Computed values

compound & system & theory & total spin population on the Al atoms [electrons] & total spin population on the Mg atoms [electrons] & total spin population on the N atoms [electrons] & total spin population on the O atoms [electrons] \\
\hline
sapphire (aluminium oxide) & Mg–N complex (Mg_Al–N_O), charge state +1, total spin 1/2, approximate point group C1 & hybrid DFT (HSE06) & 0.02 & 0.01 & 0.74 & 0.23 \\